Computed values

According to r²SCAN+rVV10, the band of the skeletal bend at CH bonded to two C and Ir (mixed with the antisymmetric Ir-C stretch of CH bonded to two C and Ir; the 3rd highest in wavenumber of 4 such; one mode per cell) at the reacting site after the step RuCp2 → Ru(C5H5)* + C5H5* on bare Ir(111) (1.0 nm² cell) (remark: the product may have lower forms) has a relative contribution of the named vibration to the band of 78 %. According to r²SCAN+rVV10, the band of the skeletal bend at CH bonded to two C and three Mo (the 3rd highest in wavenumber of 5 such; one mode per cell) at the reacting site after the step Pt(MeCp)Me3 → Pt(MeCp)Me2* + Me* on bare molybdenum (110) substrate (1.1 nm² cell) (remark: other bonds also changed, which the equation doesn't show; the product may have lower forms) has a relative contribution of the named vibration to the band of 20 %. At the harmonic transition-state theory on RPBE//rev-vdW-DF2 level, the reaction Si2H6* → SiH3SiH2* + H* on Rh(211) precovered with 1.7 acac per nm² (1.78 nm² cell, acac: acetylacetonate) (remark: only an estimate, as no saddle converged) shows a common logarithm of the rate constant of the back reaction in s⁻¹ per site, at 300 °C and unit coverages of -20.5 and a log₁₀ of the reaction probability per gas-surface collision at 300 °C, without blocking by the layer of -24.5. According to r²SCAN, an In atom (bonded to 6 O at 2.12 to 2.31 Å) in amorphous 2:3:1 indium-gallium-zinc oxide (defect-free, quenched sample 4) (remark: such values missed their lab check, which had only other elements; a learned potential made the glass; the sign means little, as η is near 1) has a quadrupole coupling constant C_Q of ¹¹⁵In of -133 MHz and an electric field gradient asymmetry parameter of 0.96. At the r²SCAN+rVV10 level, Mg:Hf0.25Zr0.75O2 in the antipolar Pbca phase, 6.25 cation% Mg, with compensating V_O on 3.12% of O sites (stress-free, one quasi-random Zr23Hf7Mg2O62 cell) shows a Bader charge of Mg (average) of 1.77 e, a Bader charge of Zr (average) of 2.68 e, a Bader charge of Hf (average) of 2.72 e and a Bader charge of O (average) of -1.36 e. At the HISS level, interstitial-type O defect near the boundary of non-crystalline HfO2 on non-crystalline InGa3Zn2O8 (0.7 Å into the amorphous HfO2 from interface 1, bonded to 2 O at charge +2, bonded to 2 Hf + 2 Zn at charge -2, Fermi level at the VBM of amorphous InGa3Zn2O8, against O2 molecules) (remark: one site in one model; includes a wider rearrangement of the stack; not checked against measurements) shows a defect formation energy in charge state -1 of 3.41 eV and a defect formation energy in charge state -2 of 5.48 eV. According to HSE, a nickel-on-zirconium substitution in monoclinic ZrO2 (charge -2, spin 1, about C1 symmetry, nucleus: O with 2 Zr at 2.00 to 2.03 Å and 1 Ni at 2.04 Å, 2.04 Å from the atom with the most spin) has a ¹⁷O hyperfine coupling (Axx + Ayy + Azz)/3 of -19.7 MHz, an electron–nuclear dipolar coupling constant T for ¹⁷O (A∥ = A_iso + 2T) of -5.44 MHz, a ¹⁷O quadrupolar coupling constant CQ of -0.86 MHz, an asymmetry parameter η of 0.60, a Voronoi spin population of the atom of 0.053 electrons and an atomic s spin population ρs (PAW sphere) of 0.005 electrons. According to PBEsol on r²SCAN+rVV10 geometries, anatase TiO2 with 1 B for Ti and 1 Ta for Ti in 16 formula units (lowest arrangement found, stress-free, space group P1, the ideal anatase cell's axes a ≤ b) (remark: not checked against measurements) has a site-averaged aa component of the Ti Born effective charge tensor of 6.23 e, an average Born dynamical charge of Ti along b of 6.38 e, a mean titanium Born dynamical charge along c of 5.59 e, a site-averaged aa component of the Ta Born effective charge tensor of 6.87 e, an average Born dynamical charge of Ta along b of 8.38 e and a mean tantalum Born dynamical charge along c of 6.55 e. At the HSE06 on r²SCAN geometries level, an O atom (bonded to 4 In; 2.32 Å from the defect) at an O vacancy with one H 3.6 Å away (charge -1; as H on metal; the missing O was bonded to 3 In and 1 Ga; the metals nearest to the vacant site are Zn at 1.5 Å, Ga at 1.6 Å, In at 2.5 Å, Zn at 2.8 Å and Zn at 3.5 Å) in amorphous 3:1:2 indium-gallium-zinc oxide (remark: such values missed their lab check; a learned potential made the glass; it may ionize in a larger cell; metals trap two of the electrons, and in HSE06 such forms are almost never as stable as charge +1) shows a ¹⁷O quadrupole coupling C_Q (eQV_zz/h) of 1.74 MHz. According to PBE0-D3(BJ)//ωB97X-D3(BJ), gaseous Ti(CH2tBu)Cl3 (name: trichloro(neopentyl)titanium) (remark: not checked against measurements) has a vertical ionisation energy (VIE) of 9.64 eV, a vertical electron affinity (VEA) of 1.76 eV, an adiabatic electron affinity of 2.26 eV and a vertical detachment energy of the anion of 2.66 eV. According to r²SCAN, an O atom (bonded to 3 Ga; 2.99 Å from the defect) at an O vacancy with one H 2.2 Å away (charge -1; as H on metal; the missing O was bonded to 1 In, 1 Ga and 2 Zn; the metals nearest to the vacant site are Ga at 1.7 Å, Zn at 1.8 Å, Zn at 2.3 Å, In at 2.4 Å and Zn at 2.9 Å) in melt-quenched amorphous InGaZnO4 (quench rate 3 K/ps) (remark: such values missed their lab check; a learned potential made the glass; metals trap two of the electrons, and in HSE06 such forms are almost never as stable as charge +1) has a ¹⁷O quadrupole coupling C_Q (eQV_zz/h) of 4.73 MHz and an electric field gradient asymmetry parameter of 0.69. According to HSE06 at r²SCAN's lattice, interstitial H in hexagonal La2O3 (P-3m1) (charge -1, D3d symmetry, local vibrational mode: the 2nd highest of 3) has an ω_harm (70-site cell, 1 k-point) of 751 cm⁻¹. At the optB88-vdW on rev-vdW-DF2 geometries level, an ordered monolayer of the thiol C10H5F17S (R-SH → RS* + H*, R = 1H,1H,2H,2H-perfluorodecyl, H* on a surface anion) on bare tetragonal SrTiO3(001), TiO2-ended (3.3 molecules per nm², 1 per cell) (remark: this kind of calculation missed its lab check; such changes were mostly too negative) shows a coating-induced work function change Δφ from the vacuum level shift under flat-band conditions of 1.19 eV. According to RPBE//rev-vdW-DF2, the reaction Ru(dmbd)(CO)3* → Ru(CH3C(CH2)C(CH2)CH2)(CO)3* + H* on Ru(10-15) precovered with 5.9 CO per nm² (1.69 nm² cell, dmbd: 2,3-dimethylbutadiene) (remark: any barrier to entering the layer is left out) has an apparent activation energy relative to the gas-phase reactant of 0.15 eV. According to HSE, the vacancy–scandium complex (V_O–Sc_Mg) in MgO (in its lowest form at each charge) (remark: not checked against measurements) has a relaxation volume of the defect with charge +1, electron chemical potential at the VBM of 6.2 Å³, a defect relaxation volume in charge state +1 at EF = E_CBM of 16.5 Å³, a lowest (most negative or least positive) strain derivative of the formation energy among defect orientations, (001) biaxial tension, charge state +1, Fermi level at the valence band maximum of -92 meV/%, a (dE_f/dε_∥)_max over orientations, (001) biaxial strain, tension positive, q = +1, EF = E_VBM of -79 meV/%, a lowest slope of formation energy vs. tensile strain among defect orientations, uniaxial stress along [110], charge +1, Fermi level at the valence band maximum of -44 meV/% and a maximum strain derivative of the defect formation energy over orientations, uniaxial tension along [110], charge state +1, Fermi level at the VBM of -38 meV/%. According to r²SCAN, osmium diffusion by exchange with a vacancy in TiSi (Pnma) (on Ti's site, paired with a vacancy of Ti, axes b < c < a) (remark: this method missed its lab check) has a diffusion activation energy at constant vacancy concentration of 2.75 eV.